First-principles data

Formula; System; Theory; Remark; Initial-state contribution to the Ga 1s binding energy shift from the average over Ga atoms in the defect-free film [eV]; Ga 1s binding energy shift in the initial-state approximation, relative to the same atom without the defect [eV]
amorphous Ga-Zn oxide (Ga:Zn = 5:1); "Ga atom (bonded to 4 O; 2.46 Å from the defect) at interstitial H (charge +1; as a hydroxyl; nearest metals Ga at 2.5 Å, Ga at 2.5 Å, Ga at 2.8 Å, Zn at 3.1 Å and Zn at 3.3 Å)"; r²SCAN; "not checked against measurements; a learned potential made the glass; without the cell's charged background, about 0.2 eV higher per unit of positive charge; with the core hole its sign may differ"; 0.19; 0.50
non-crystalline Ga-Zn oxide of metal composition Ga:Zn = 1:1; "Ga atom (bonded to 4 O; 2.60 Å from the defect) at interstitial H (charge +1; as a hydroxyl; nearest metals Zn at 2.3 Å, Ga at 2.3 Å, Zn at 2.4 Å, Ga at 2.6 Å and Ga at 2.6 Å)"; r²SCAN; "not checked against measurements; a learned potential made the glass; without the cell's charged background, about 0.2 eV higher per unit of positive charge; with the core hole its sign may differ"; -0.18; 0.23
amorphous phase of In-Ga-Zn-O with 2:3:1 cation stoichiometry; "Ga atom (neighbours O at 1.81, 1.84, 1.87 and 1.89 Å; nearest metal Ga at 2.92 Å; 2.33 Å from the defect) at an O vacancy (charge +2; the missing O was bonded to 1 In, 2 Ga and 1 Zn; nearest metals Zn at 2.2 Å, Ga at 2.3 Å, Ga at 2.3 Å, In at 2.5 Å and Ga at 3.3 Å)"; r²SCAN; "not checked against measurements; a learned potential made the glass; includes a lasting rearrangement of the glass; without the cell's charged background, about 0.2 eV higher per unit of positive charge; with the core hole its sign may differ"; 0.74; 0.50
amorphous phase of In-Ga-Zn-O with 1:1:4 cation stoichiometry; "Ga atom (bonded to 4 O; 3.49 Å from the defect) at an O vacancy (charge 0; the missing O was bonded to 3 Zn; nearest metals Zn at 1.6 Å, Zn at 1.7 Å, Zn at 2.1 Å, Zn at 3.0 Å and Zn at 3.0 Å)"; r²SCAN; "not checked against measurements; a learned potential made the glass; with the core hole its sign may differ"; -0.23; 0.04